First-principles data

[WC] Ba₂Bi₂O₇ (No. 74) (remark: doubtful: the gap is so narrow that the bands may be crossed or inverted): calculated smallest direct gap = 0.429 eV
[HSE06+D3(BJ)] zirconium disulfide (No. 186), in the unit cell of SnS₂: calculated smallest direct gap = 2.506 eV
[DD-r2SCANH] magnesium orthogermanate (No. 227), uniaxial ε_[001] = +3.6%, ε⊥ = 0: calculated smallest direct gap = 6.480 eV; vs measured: Mg2GeO4 (spinel, Fd-3m): optical gap = 5.1 eV (film, spectroscopic ellipsometry)
[hybrid DFT (HSE06)] α-lithium boron nitride, at a pressure of 10 GPa: calculated smallest direct gap = 5.343 eV
[HSE12] K2Sn2PSb (P3m1), on the lattice of Rb2Sn2PSb: calculated smallest direct gap = 0.701 eV
[TM] Ga3Al2As4Sb (R3m): calculated smallest direct gap = 0.195 eV
[GW (G0W0@r2SCAN)] InGa₃As₄ (No. 6), in the unit cell of InGa₃P₄: calculated smallest direct gap = 1.519 eV; vs measured: In0.25Ga0.75As (alloy, F-43m): band gap = 1.18 eV (film, strained on GaAs, optical measurement)
[DSH] KTlS₃ (No. 36), shear strain of +2.25% between the [001] and [010] directions: calculated smallest direct gap = 2.359 eV
[hybrid DFT (HSE06)] NaLiTeO₄ (No. 82): calculated smallest direct gap = 5.036 eV
[hybrid DFT (HSE06)] SrAg₂SiS₃Se (No. 1): calculated smallest direct gap = 2.132 eV
[DD-RSH-CAM] yttrium pyrogermanate (No. 12): calculated smallest direct gap = 7.939 eV
[DSH+SOC] RbIn₂TlSe₄ (No. 187), -2% (101̄0) biaxial strain: calculated smallest direct gap = 1.770 eV
[r2SCAN+rVV10] cadmium selenide (No. 160), under uniaxial strain of -3% in the [11̄00] direction: calculated smallest direct gap = 0.943 eV; vs measured: unstrained CdSe (α, P63mc): band gap = 1.74 eV (298 K)
[hybrid DFT (HSE06)] wurtzite MgSe (P63mc): calculated smallest direct gap = 3.667 eV; vs measured: MgSe (zincblende, F-43m): band gap = 4.0 eV
[hybrid DFT (HSE06)] Al₄GeO₈ (No. 12), under uniaxial strain of +2% in the [100] direction: calculated smallest direct gap = 5.981 eV
[GW (G0W0@HSE06)] SnSiO₄ (No. 65): calculated smallest direct gap = 5.120 eV